Simulation summary

formula & symmetry & system & theory & volume [Å³/atom] \\
\hline
In4AsP3 & Pm-3m & -1% uniaxial strain along [110] & OFR2 & 21 \\